Calculated properties

Formula & Symmetry & Case & Method & Result \\
\hline
wurtzite GaN & P63mc & B on Ga's site next to Mn on Ga's site, charge 0, spin 2, about C1 symmetry, nucleus: Ga with 4 N at 1.94 to 1.96 Å, 3.24 Å from the atom with the most spin & r2SCAN on HSE06 geometries & ⁶⁹Ga quadrupole coupling constant 3.17 MHz; net unpaired spin inside the atomic Voronoi polyhedron 0.011 electrons \\
beta-Ga2O3 & C2/m & Ge on Ga's site next to Ti on Ga's site, charge +1, spin 1/2, on the Ga site with 4 O at a mean 1.84 Å and the Ga site with 6 O at a mean 2.00 Å, about C1 symmetry, nucleus: Ga with 6 O at 1.93 to 2.04 Å, 3.11 Å from the atom with the most spin & DFT-HSE06 & ⁶⁹Ga quadrupole coupling constant 14.7 MHz; nuclear quadrupole coupling asymmetry η 0.07; net unpaired spin inside the atomic Voronoi polyhedron 0.004 electrons; net s-electron spin within the atom's projector augmented-wave sphere 0.004 electrons; N$_p$↑ − N$_p$↓ in the atom's PAW sphere 0.001 electrons; N$_d$↑ − N$_d$↓ in the atom's PAW sphere 0.001 electrons \\